Computed values

With CCSD(T)//ωB97X-D3(BJ), we obtain for the gas-phase ion-pair dissociation e⁻ + IrOBr → IrO⁺ + Br⁻ + e⁻ (remark: not checked against measurements; some of this molecule's thresholds have a large triples correction; spin-contaminated) a 0 K thermochemical limit for the reaction of 9.71 eV.